Computed values

At the mBEEF level, an iodine-for-tellurium substitution (site 2 of 3) in HfZrSeTe3 in Cm (site fraction 1/18) (remark: doubtful: it includes the strain energy of another functional's geometry) shows a substitution energy of -0.13 eV. According to DFT (PBEsol), a rhenium-for-antimony substitution (site 1 of 2) in hexagonal GST147 in P-3m1 (site fraction 1/12) (remark: doubtful: it includes the strain energy of another functional's geometry) has a substitution energy of 2.46 eV. At the hybrid DFT (HSE06) level, a hafnium-for-antimony substitution in Rb3SbF6 in R3 (site fraction 1/4) (remark: doubtful: it includes the strain energy of another functional's geometry) shows a substitution energy of -4.58 eV. At the DFT (r2SCAN) level, an iridium-for-magnesium substitution in post-perovskite magnesium metasilicate (site fraction 1/6) shows a substitution energy of 8.69 eV.